[PET-OMAD-S (machine-learned potential)] Na₂ZnSiS₄ in I4̄: bulk modulus B_0 = 36 GPa
[PET-OMAD-S (machine-learned potential)] Rb2NaRhF6 in Fm-3m: bulk modulus B_0 = 42 GPa
[SevenNet-l3i5 (machine-learned potential)] ordered Mg₀.₇₅Zn₀.₂₅Se in P4/mmm: bulk modulus B_0 = 67 GPa
[PET-MAD-S 1.6 (machine-learned potential)] Ba₂Au₄ZnGaIn₂ in C222: bulk modulus B_0 = 62 GPa
[GGA-PBEsol] YIn₃GaN₅ in R3m: bulk modulus B_0 = 135 GPa
[PET-OMat-S (machine-learned potential)] MgMo2Si2 in P4/mbm: bulk modulus B_0 = 169 GPa
[r²SCAN] HfAlC2 in P4/mmm: bulk modulus B_0 = 213 GPa
[GGA-PBEsol] AgCu2AsSe4 in I-42m: bulk modulus B_0 = 67 GPa
[GGA-PBEsol] Ag₈SF₆ in R3̄: bulk modulus B_0 = 75 GPa
[PET-OMat-S (machine-learned potential)] ordered W₀.₈Mo₀.₂C in P6̄m2: bulk modulus B_0 = 370 GPa
[GGA-PBEsol] YInSe₂ in R3m: bulk modulus B_0 = 41 GPa
[PET-OMAD-S (machine-learned potential)] La₃Y₂LuSb₃Bi₃ in Cm: bulk modulus B_0 = 50 GPa
[GGA-PBEsol] CaCuRuGe₂ in I4̄m2: bulk modulus B_0 = 101 GPa
[GGA-PBEsol] HgZn2SSe2 in Imm2: bulk modulus B_0 = 63 GPa
[GGA-PBEsol] CsKScBiTe₄ in P2/m: bulk modulus B_0 = 30 GPa
[GGA-PBEsol] Ti₃Zn₆Si₂Ge in C2/m: bulk modulus B_0 = 127 GPa